Formula  Case  Functional  Remark  Result
rupture of the Si–N linkage of Si(NHSiH₃)₂(NH₂)–NH₂ (a molecular model of silicon nitride) by HF and H₃O⁺ acting together in water  +3 explicit H2O, [etchant] = 1 mol/L, preassociated, alternative path 2 (not the lowest), associative  r2SCAN-D4/SMD//B3LYP-D4  this method missed its lab check; rough, as a constrained structure stands in for a saddle; ωB97M-V's Si-N barriers are far below those from measured etch rates  effective activation Gibbs energy at 25 °C (maximum rise above the lowest preceding minimum, reactants included) 38.0 kJ mol⁻¹
aqueous reaction between the OH⁻ anion and Si(OH)₃-F that breaks the Si–F bond  no further explicit waters, etchant at 1 mol/L, associative path  DLPNO-CCSD(T)/CBS//B3LYP-D4 plus ωB97M-V/SMD solvation  this method missed its lab check; with so few waters the barrier may be far off  effective activation Gibbs energy at 25 °C (maximum rise above the lowest preceding minimum, reactants included) 59.2 kJ mol⁻¹; base-10 logarithm of the per-bond Eyring rate in s⁻¹ at 25 °C and an etchant concentration of 1 mol L⁻¹ 2.4